First-principles data

We ran MS-PBEl on zirconium disulfide (No. 225) and found that its 50th-percentile optical transition energy is 3.550 eV.
We ran mBEEF on Ag₂SSe₂Si (No. 36) and found that its 50th-percentile optical transition energy is 5.411 eV.